Computed values

tetragonal Hf2GaBi3 intermetallic (No. 115) by PET-MAD-S 1.6 (machine-learned potential) => formation energy -0.21 eV/atom
AlB2-type HfB2 (No. 191), uniaxial strain ε = -1.5% along [11-20] by r2SCAN => lowest optical phonon at the zone centre (negative if imaginary) 442.9 cm⁻¹
Ga2STe2 (Imm2) by PBEsol => formation energy -0.39 eV/atom
cubic cadmium tin fluoride CdSnF6 (No. 225) by r2SCAN (remark: without LO-TO splitting) => highest zone-center phonon frequency 639 cm-1
cubic ZrIrAgAl intermetallic (No. 216) by PBEsol => density of states within about 0.2 eV of the Fermi level 0.702 states/eV per atom, mean Fermi velocity 3.571 10⁵ m/s
rhombohedral Cd3PbSeTe3 (No. 160) by r2SCAN => mean electron effective mass 0.23 m_e
2H-TaSe2 (P63/mmc), +1.12% shear strain between [1-100] and [0001] by HSE06+D3(BJ) => lowest optical phonon at the zone centre (negative if imaginary) 22.45 cm⁻¹
Ba2Ir2CoRhB4 (C222) by HSE06 => formation energy -0.49 eV/atom
monoclinic vanadium sulfide V2S5 (No. 11) by r2SCAN+D3(BJ) => mean distance from V to its nearest neighbour 2.032 Å
LaNiO2 (P4/mmm), -1.6% biaxial strain in the (001) plane by HSE06 (remark: doubtful) => energy relative to the unstrained cell 8.927 meV/atom, mean in-plane stress, positive in tension -6.223 GPa
cubic titanium germanide Ti3Ge (No. 221) by mBEEF => density of states within about 0.2 eV of the Fermi level 1.125 states/eV per atom, mean Fermi velocity 2.545 10⁵ m/s
cubic nickel aluminum germanide Ni4Al3Ge (No. 229) by HSE06 => formation energy -0.59 eV/atom
TiFeTe (F-43m) by GW (G₀W₀@r2SCAN) => calculated smallest direct gap 1.394 eV
tetragonal Fr2AgYBr2Cl4 (No. 139) by PBEsol => elastic constant C13 20.81 GPa, elastic constant C33 47.32 GPa, elastic constant C44 8.17 GPa, Poisson's ratio (Hill average) 0.347, longitudinal speed of sound in a polycrystal 2.853 km/s, transverse speed of sound in a polycrystal 1.379 km/s
tetragonal Sc2Au2CdCu intermetallic (No. 139) by HISS => volume 18.2 Å³/atom
monoclinic MgZn5TeSSe4 (No. 8) by PBEsol (remark: doubtful) => static dielectric constant 9.9
rhombohedral ordered In0.2Ga0.8P0.8Sb0.2 (No. 160) by r2SCAN => formation energy -0.38 eV/atom
CsRbTe (P4/nmm) by WC => mean electron effective mass 0.27 m_e
Po3TeCl4 (Cm) by rVV10 => formation energy -0.53 eV/atom
tetragonal lanthanum magnesium platinum germanide LaMgPtGe2 (No. 119) by PBEsol => elastic constant C33 172.1 GPa, elastic constant C44 67.96 GPa, Drude plasma energy (mean over directions) 3.697 eV, Drude plasma energy (in the basal plane) 3.899 eV, Drude plasma energy (along c) 3.256 eV, resistivity times mean free path, ρλ (mean over directions) 23.57 10⁻¹⁶ Ω m²
BAl2P3 (Immm) by r2SCAN => calculated band gap 0.00 eV
Ge2Si (Imm2), -1.5% uniaxial strain along [001] by PBEsol => longest distance from Ge to its first shell of neighbours 2.449 Å, mean transverse strain 0.427 %
tetragonal ordered Sc0.5In0.25Al0.25N (No. 99) by mBJ => mean electron effective mass 0.41 m_e
tetragonal TaAgNiCu intermetallic (No. 119) by r2SCAN => formation energy 0.25 eV/atom